According to DFT (r2SCAN), Ta on Hf's site in HfO2 in Pca21 has a shortest Ta–O bond length, q = -5 of 2.08 Å and a displacement of Ta from the lattice site in charge state -5 of 0.66 Å.
At the DFT (r2SCAN) level, tantalum at the titanium position in PZT 50/50 in R3m (remark: this charge state isn't settled) shows a shortest Ta–O bond length, q = 0 of 1.93 Å and a displacement of Ta from the lattice site in charge state 0 of 0.04 Å.
At the DD-RSH-CAM level, tantalum at the zirconium position in HZO in P-1 (ordered alloy) shows a shortest Ta–O bond length, q = +1 of 1.94 Å, a displacement of Ta from the lattice site in charge state +1 of 0.02 Å, a shortest Ta–O bond length, q = 0 of 2.02 Å, a displacement of Ta from the lattice site in charge state 0 of 0.03 Å, a shortest Ta–O bond length, q = -1 of 2.10 Å and a displacement of Ta from the lattice site in charge state -1 of 0.07 Å.
According to hybrid DFT (HSE06), Ta on Nb's site in B-Nb2O5 in C2/c (remark: this charge state isn't settled) has a shortest Ta–O bond length, q = +2 of 1.82 Å, a displacement of Ta from the lattice site in charge state +2 of 0.17 Å, a shortest Ta–O bond length, q = 0 of 1.81 Å and a displacement of Ta from the lattice site in charge state 0 of 0.03 Å.